DFT results

## Ti5Zn [P4/mmm]
HISS+SOC results
computed band gap: 0.00 eV

## RbAuICl [Cm], in the KAuICl lattice
WC results
computed smallest direct gap: 3.392 eV

## Sc$_3$CoAl$_3$Ge$_2$ [P-62m]
GAM results
density of states within about 0.2 eV of the Fermi level: 0.417 states/eV per atom

## SrSnF$_6$ [Fm-3m]
HLE17 results
remark: doubtful
hole mass (harmonic mean over directions): 8.252 m_e